{"formula": "Ag2ZnAl", "sg": "Cm", "xc": "DFT-r2SCAN", "Re(ε) at 633 nm": -10, "dielectric loss factor ε″ at 633 nm wavelength": 24}
{"formula": "magnesium zirconium indium carbide (MgZr4InC2)", "sg": "P-6m2", "xc": "DFT-r2SCAN", "volume per atom [A^3/atom]": 18.8}
{"formula": "Hf4Zr3In", "sg": "Immm", "xc": "DFT-r2SCAN", "width of the photon-energy range with hyperbolic dispersion [eV]": 0.00, "average imaginary part of the interband relative permittivity (800–2500 nm)": 45}
{"formula": "HfTe", "sg": "P4/nmm", "xc": "DFT-HSE06", "calculated band-gap energy [eV]": 0.00}